Simulation summary

According to DFT-PBEsol, V(Ge)⁰ (site 1 of 2) in R8 germanium (supercell size: 32 atoms, reference: pure elements) (remark: doubtful: it includes the strain energy of another functional's geometry) has an E_form of 1.43 eV. At the DFT-HSE06 level, the (010) surface of In3PAsSb in Imm2 (6.6 Å film) shows a valence band maximum below the vacuum level of 5.06 eV. At the PET-OMat-S (machine-learned potential) level, V(Sn)⁰ in Hf₂SnSiO₈ in I4̄m2, No. 119 (supercell size: 48 atoms, reference: pure elements) shows an E_form of 9.18 eV. At the DFT-r2SCAN level, the (110) surface of MoPt2-type VPt2 in Immm (8.9 Å film) (remark: doubtful: it includes the strain energy of another functional's geometry) shows a surface energy of 2.21 J/m2. At the DFT-HSE06 level, a two-dimensional (2D) nanosheet of Mo₂WTe₆ shows an electron affinity χ of 3.49 eV. According to BLYP, the (100) surface plane of lautite (CuAsS) in Pnma, No. 62 (d_slab = 22.5 Å) (remark: doubtful: it includes the strain energy of another functional's geometry) has a surface energy of 0.22 J/m2. According to Stillinger-Weber (force field), Hg₄Zn₆Te₅SSe₄ in Pm, No. 6 has a Hill-averaged shear modulus G_H of 20.57 GPa, a polycrystalline Young's modulus (Hill) of 55.30 GPa, a max. Γ phonon freq. (computed cell) of 403.4 cm^-1 and an enthalpy of mixing ΔH_mix from the R3m end members Hg₂Zn₃S₃Se₂ and Hg₂Zn₃Te₃Se₂ of 4.058 meV/atom. According to DFT-r2SCAN, BaCaGa4P4 in P-3m1 has a DOS near E_F (about ±0.2 eV) of 0.026 states/eV per atom. According to PET-OMat-S (machine-learned potential), Pb₂SSe in R3̄m, No. 166 has a cell volume per atom of 28.5 A^3/atom. According to rigid-ion Morse (force field), SnSi₂O₆ in C222, No. 21 (remark: doubtful: the cell and its end members may not have kept one structure) has an enthalpy of mixing ΔH_mix from the P6422 end members SiO₂ and SnO₂ of 15.36 meV/atom. According to PET-OMat-S (machine-learned potential), Al₃AsPSb in C222₁, No. 20 has a compression modulus of 64 GPa. At the DFT-r2SCAN level, V(Nb)⁰ (6-fold site) in TaNbN₂ in Cm, No. 8 (24 atoms per supercell) shows a DOS near E_F (about ±0.4 eV) of 0.233 states/eV per atom. According to revPBE, the (110) Ca₃BN₃ surface in P4/mmm, No. 123 (d_slab = 12.6 Å) (remark: doubtful: it includes the strain energy of another functional's geometry) has a surface energy of 0.56 J/m2. At the DFT-HSE06 level, the (110) surface plane of NaHS (sodium sulfhydrate) in P2₁/m, No. 11 (d_slab = 8.7 Å) shows a computed E_g (direct) of 4.306 eV. According to DFT-PBE, Cd(Al) (site 2 of 2) in InGaAl₂O₆ in R3, No. 146 (1/8 substitution) has a net spin magnetic moment per cell of 1 μ_B and a maximum spin magnetic moment on a single atom of 0.093 μ_B. According to DFT-HSE06, YAgF₄ in R3̄m, No. 166 has a computed max. energy gap near E_F of 4.407 eV and a computed electronic gap between occupied and empty levels of 4.407 eV. At the DFT-r2SCAN level, a two-dimensional (2D) nanosheet of HfZrSe₂Te₂ in P2/m, No. 10 (2 ML) shows a DOS near E_F (about ±0.2 eV) of 0.093 states/eV per atom. At the r²SCAN+D4 level, the (100) cotunnite-type calcium dihydride surface in Pnma, No. 62 (d_slab = 11.8 Å) shows an electron affinity χ of 2.03 eV. According to DFT-PBE, In(Te)⁰ (next to 2 Bi, 2 In and 2 Sb) in a sheet of Bi₂InSbTe₃Se₃ (supercell size: 20 atoms, reference: pure elements) has an E_form of 1.50 eV. According to DFT-PBEsol, TiGeSi in F222, No. 22 has a cell volume per atom of 14.6 A^3/atom. At the PET-OMAD-S (machine-learned potential) level, S(P)⁰ in YPbPS in P4/mmm, No. 123 (supercell size: 32 atoms, reference: pure elements) shows an E_form of -1.05 eV. At the PET-OMat-S (machine-learned potential) level, the (110) MoRu surface in Pm3̄m, No. 221 (d_slab = 8.8 Å) (remark: doubtful: the cells may differ in a second way, such as a distortion that only some of them made, so their differences needn't come from the stated change) shows a surface energy of 1.56 J/m2. At the PET-OMat-S (machine-learned potential) level, AlGa₅As₄Sb₂ in P1, No. 1 shows a compression modulus of 54 GPa. At the DFT (LDA) level, Sc₃Ga₂N₅ in R3̄m, No. 166 shows a total (electronic + ionic) dielectric constant of 44.5. According to DFT-PBE, IrCu in R3̄m, No. 166 has a DOS near E_F (about ±0.4 eV) of 0.979 states/eV per atom. At the SevenNet-l3i5 (machine-learned potential) level, rock-salt NaF in Fm-3m shows a ΔH_f of -2.76 eV atom⁻¹. Measurements on it find a formation enthalpy of -576.5 kJ/mol (rocksalt, 298 K). According to DFT-PBE, the (100) surface of La4N2S3 in Pnnm (10.2 Å film) has an electron affinity χ of 3.21 eV. According to rev-vdW-DF2, Zn substituting for Al (site 1 of 4) in Al4HfZrC5 in R3m (1 in 12) has a DOS near E_F (about ±0.4 eV) of 0.198 states/eV per atom. According to MACE-MPA-0 (machine-learned potential), V(Cs)⁰ in NaCl-type caesium chloride (Cs-rich limit, 32-atom supercell) has an E_form of 2.86 eV. According to DFT-PBE, the (11-20) surface of In2AlSb3 in P3m1 (4.5 Å film) (remark: doubtful: it includes the strain energy of another functional's geometry) has a surface energy of 0.30 J/m2. According to HSE06@PBE, the (0001) surface of Y2O3 in R-3c (15.2 Å film) has a valence band maximum below the vacuum level of 4.71 eV. At the DFT-PBE level, V(Mo)⁰ in Ba₂CaMoO₆ in I4/m, No. 87 (supercell size: 40 atoms, reference: pure elements) shows an E_form of 17.06 eV.